Computed values

Fe<sub>2</sub>Te [P-3m1] by r²SCAN+rVV10 -> net spin moment with SOC 5.71 μB per formula unit